When an In atom (bonded to 5 O; 3.96 Å from the defect) at an O vacancy holding one H (charge -1; as H on metal; the missing O was bonded to 1 In, 1 Ga and 1 Zn; nearest metals In at 1.5 Å, Ga at 1.7 Å, Zn at 1.9 Å, Zn at 3.4 Å and Zn at 3.4 Å) in amorphous InGaZnO4 of low density (5.24 g/cm³) is calculated with r2SCAN (remark: not checked against measurements; a learned potential made the glass; metals trap two of the electrons, and in HSE06 such forms are almost never as stable as charge +1; without the cell's charged background, about 0.2 eV higher per unit of positive charge; with the core hole its sign may differ), the In 1s XPS binding energy shift (initial-state approximation) referenced to the mean of all In sites in the defect-free film is -0.43 eV and the defect-induced initial-state shift in the In 1s binding energy of the same atom is 0.04 eV.